r²SCAN predicts that Na4InIr3S8 in R-3m, #166 has a hole mass (in the ab plane) of 1.6 m_e and a hole mass (along c) of 2.4 m_e.

r2SCAN+U gives BaMnMoO6 in P312 a hole mass (in the ab plane) of 2.6 m_e and a hole mass (along c) of 4.7 m_e.

r2SCAN+rVV10 gives Rb2CaCdBr6 in P21/c, #14 a hole mass (at 9° from the normal to the ab plane) of 4.6 m_e, a hole mass (along b) of 5.8 m_e and a hole mass (at 9° from a) of 6.0 m_e.

r2SCAN+rVV10 gives Cs2PbBr2Cl4 in I4/mmm, #139 a hole mass (in the ab plane) of 2.6 m_e and a hole mass (along c) of 1.2 m_e.

r²SCAN predicts that Ag2(NH3)(N5)2 in P21/c, #14 has a hole mass (at 4° from [101]) of 8.4 m_e, a hole mass (along b) of 8.5 m_e and a hole mass (at 2° from [10−1]) of 15 m_e.

r²SCAN predicts that LiAgV2O4F4 in P2/c, #13 has a hole mass (along c) of 12 m_e and a hole mass (along b) of 21 m_e.

r²SCAN gives BaAg4Se3 in Cmcm a hole mass (along a) of 0.14 m_e, a hole mass (along c) of 1.2 m_e and a hole mass (along b) of 1.7 m_e.

r2SCAN+U gives LiTiMoO4 in Cmcm a hole mass (along b) of 4.1 m_e, a hole mass (along c) of 4.8 m_e and a hole mass (along a) of 5.0 m_e.

r2SCAN+rVV10 gives SrAgScTe3 in C2/m a hole mass (along b) of 0.16 m_e, a hole mass (at 12° from c) of 0.80 m_e and a hole mass (at 12° from the normal to the bc plane) of 1.7 m_e.

r2SCAN+rVV10 gives Pb(PF6)F in P-1, #2 a hole mass (at 2° from a) of 3.2 m_e and a hole mass (at 8° from [011]) of 6.2 m_e.

r2SCAN+rVV10 gives BaSr2Sb2 in P-3m1, #164 a hole mass (in the ab plane) of 2.5 m_e and a hole mass (along c) of 0.38 m_e.

r²SCAN gives CaLa2F8 in C2/m, #12 a hole mass (at 9° from the normal to the bc plane) of 2.8 m_e, a hole mass (along b) of 7.2 m_e and a hole mass (at 9° from c) of 12 m_e.

r2SCAN+rVV10 predicts that C14H14Br2O2Se in P-1, #2 has a hole mass (at 3° from [101]) of 5.7 m_e, a hole mass (at 10° from the normal to the ac plane) of 19 m_e and a hole mass (at 27° from [10−1]) of 24 m_e.

r2SCAN+U predicts that CaNi2Fe(PO4)3 in Imma, #74 has a hole mass (along a) of 2.6 m_e, a hole mass (along c) of 9.1 m_e and a hole mass (along b) of 12 m_e.

r2SCAN+rVV10 predicts that RbAg2BrCl2 in P21/m, #11 has a hole mass (at 3° from c) of 3.4 m_e, a hole mass (along b) of 6.3 m_e and a hole mass (at 3° from the normal to the bc plane) of 13 m_e.

r2SCAN+rVV10 gives UBr3F in C2/m a hole mass (at 3° from a) of 8.9 m_e, a hole mass (along b) of 14 m_e and a hole mass (at 3° from the normal to the ab plane) of 21 m_e.

r2SCAN+rVV10 predicts that C16H6O8Pb2 in C2/m, #12 has a hole mass (at 2° from the normal to the ab plane) of 0.54 m_e and a hole mass (at 2° from a) of 4.7 m_e.

r2SCAN+U predicts that 12R-Rb2LiFeF6 has a hole mass (in the ab plane) of 19 m_e.

r²SCAN gives Nd2TeO6 in P212121 a hole mass (along a) of 12 m_e, a hole mass (along c) of 15 m_e and a hole mass (along b) of 15 m_e.

r2SCAN+rVV10 predicts that GeVTe4 in Cmc21, #36 has a hole mass (along a) of 0.45 m_e, a hole mass (along c) of 1.8 m_e and a hole mass (along b) of 20 m_e.

r2SCAN+U predicts that Li2NiW2O8 in P-1 has a hole mass (along [111]) of 1.2 m_e, a hole mass (at 18° from [1−1−1]) of 4.7 m_e and a hole mass (at 16° from [01−1]) of 12 m_e.

r²SCAN predicts that CaAgAs in P63mc, #186 has a hole mass (in the ab plane) of 0.14 m_e and a hole mass (along c) of 0.75 m_e.

r2SCAN+rVV10 predicts that Na3NdEr2Se6 in C2/m, #12 has a hole mass (along b) of 0.61 m_e, a hole mass (along a) of 0.62 m_e and a hole mass (normal to the ab plane) of 2.3 m_e.

r2SCAN+rVV10 gives C4H10Cl2N10Zn in C2/c, #15 a hole mass (at 17° from c) of 14 m_e, a hole mass (along b) of 25 m_e and a hole mass (at 17° from the normal to the bc plane) of 36 m_e.